DFT results

- La2C2SO in Cm: r2SCAN meta-GGA mean electronic relative permittivity 4.823, long-wavelength refractive index (mean over directions) 2.196
- Ge2Mg3O8Zn in Cm: DFT (PBEsol) mean electronic relative permittivity 3.982, long-wavelength refractive index (mean over directions) 1.996
- molybdenum dinitride (MoN2) in P6422: r²SCAN+D3(BJ) (remark: doubtful) mean electronic relative permittivity 13.18, long-wavelength refractive index (mean over directions) 3.630
- AgHg2I5 in P1: r2SCAN meta-GGA mean electronic relative permittivity 4.731, long-wavelength refractive index (mean over directions) 2.175
- Br2F2PdRb2 in Pmm2, using the Rb2PdF2Cl2 cell parameters: DFT (PBEsol) (remark: doubtful) mean electronic relative permittivity 3.150, long-wavelength refractive index (mean over directions) 1.775
- Ga2SiSe in I-42d, +1% biaxial strain in the (100) plane, other dimensions held: DFT (PBEsol) (remark: doubtful) mean electronic relative permittivity 13.46, long-wavelength refractive index (mean over directions) 3.669
- CdMg2O4Zn in P-4m2, uniaxially strained by +0.5% along [001]: r²SCAN+D3(BJ)-ATM mean electronic relative permittivity 3.693, long-wavelength refractive index (mean over directions) 1.922
- LaNa2Te4Y in P2/m: DFT (PBEsol) (remark: doubtful) mean electronic relative permittivity 7.562, long-wavelength refractive index (mean over directions) 2.750